Simulation summary

Calculations on MgLa2CoC (space group P4/mmm) (at 4 GPa) with HSE06 yield a calculated electronic band gap of 0.00 eV.